DFT results

1. rhombohedral CuYS2 (space group R-3m, #166): B1WC theoretical band-gap energy 2.99 eV
2. Co5Al (space group P-62m), -1% biaxial strain in the (0001) plane: MS-PBEl electronic density of states near the Fermi level (within about 0.2 eV) 0.829 states/eV per atom, spin polarization near the Fermi level -55.13 %, largest atomic spin magnetic moment 1.647 μB
3. cubic PdRuAs (space group F-43m, #216): DFT (PBEsol) lowest ω_opt(Γ) (< 0 if imaginary) 212.6 cm^-1
4. triclinic C23H11F5Se2S2 (space group P-1, #2): HSE06+D3(BJ) bulk modulus B_0 9 GPa
5. tetragonal CdSr2O3 (space group I4/mmm, #139): DFT (LDA) (remark: doubtful) hole effective mass (harmonic mean over directions) 1.290 m_0
6. trigonal RaAs2O6 (space group P-31m, #162), under uniaxial strain of +1.6% in the [1-100] direction: PET-MAD-S 1.6 (machine-learned potential) ΔE vs. the undeformed cell 1.880 meV per atom, applied uniaxial stress (σ > 0 for tension) 2.703 GPa
7. tetragonal ZrSr2O2Se2 (space group I4/mmm, #139): TASK strong-absorption edge at α = 10 × 10⁴ cm⁻¹ 3.520 eV, spectral reflectance at 589 nm 15.35 %, refractive index n (λ = 589 nm) 2.288, extinction coefficient at 589 nm 0.000, refractive index n (λ = 193 nm) 2.605, extinction coefficient at 193 nm 1.200
8. tetragonal MoMnO4 (space group P4/nbm, #125): DFT (PBEsol) (remark: not the ground state; doubtful: the gap is so narrow that the bands may be inverted) average electron effective mass 0.60 m_0
9. monoclinic Sn2Au5Cu5 (space group P2, #3), under 5 GPa pressure: DFT (r2SCAN) largest Sn–ligand distance in the first coordination shell 2.932 Å, dilatation ΔV/V -3.412 %
10. rhombohedral W2CrTaC3 (space group R3m, #160), under 9 GPa pressure: DFT (r2SCAN) volume 10.7 Å^3/atom
11. C16H22O8 (space group P-1): MACE-MPA-0+D3(BJ) (machine-learned potential) enthalpy of formation -0.53 eV/atom
12. tetragonal Cr2Mo3 (space group P4/mmm, #123): LAK electronic density of states near the Fermi level (within about 0.2 eV) 0.504 states/eV per atom
13. Ga5N3O3 (space group Pmm2), on the lattice of Al5N3O3: evGW0@r2SCAN theoretical E_g^dir 4.047 eV
14. tetragonal AlGa2ScN4 (space group I-4, #82): r2SCAN-L theoretical band-gap energy 3.10 eV
15. TiCo7 (space group Fm-3m): DFT (r2SCAN) (remark: doubtful) net magnetic moment μ 1.30 μB/atom
16. tetragonal GaCo2Ir2Mn2Si (space group P-4m2, #115), biaxially strained by +1.5% in the (001) plane: HISS net magnetic moment μ 1.30 μB/atom
17. rhombohedral LuSiO (space group R-3m, #166): B3LYP theoretical E_g^dir 2.134 eV
18. orthorhombic Ni8CoFe3 (space group Cmmm, #65): mBEEF net magnetic moment μ 1.39 μB/atom
19. orthorhombic ZnHg3Se3Te (space group Pmm2, #25): hybrid DFT (HSE06) theoretical band-gap energy 0.25 eV
20. RbAlSe2O8 (space group P-3m1), at 8 GPa: DFT (PBEsol) theoretical band-gap energy 3.26 eV
21. cubic SnSe (space group Pm-3m, #221): rSCAN enthalpy of formation -0.12 eV/atom [measured: SnSe (Pnma): formation enthalpy -88.7 kJ/mol, or -0.46 eV/atom (298.15 K)]
22. tetragonal CdCuGe2As4 (space group I-4, #82), biaxially strained by +1.2% in the (001) plane: DFT (PBEsol) (remark: doubtful: the average over energy may be far from the value at the Fermi level itself, and can even change the other way) electronic density of states near the Fermi level (within about 0.2 eV) 0.457 states/eV per atom
23. Bi-IV (space group Cmce): HSEsol+SOC theoretical band-gap energy 0.00 eV [measured: Bi (phase not stated): band gap 0.8 eV (monolayer, planar honeycomb bonded to SiC(0001), topologically nontrivial gap)]
24. monoclinic Zr2MnIn2S6 (space group C2/m, #12): DFT (PBEsol) lattice parameter along the a axis 6.259 Å, unit-cell parameter b 10.88 Å, c-axis lattice parameter 7.577 Å, ρ 4.415 g/cc, average nearest-neighbor distance 2.620 Å, conventional unit cell angle β 106.1 °